Computed values

Calculations on AlI3 adsorbed on the Al-terminated Al3Ti(110) surface with rev-vdW-DF2 (remark: some starts fell apart, so it may be short-lived) yield a shortest adsorbate-to-substrate Al–Ti bond distance of 2.65 Å, a d_min(Al_ads-Al_surf) of 2.87 Å, a shortest adsorbate-to-substrate I–Al bond distance of 2.81 Å and a longest Al-I bond length in the adsorbate of 2.85 Å.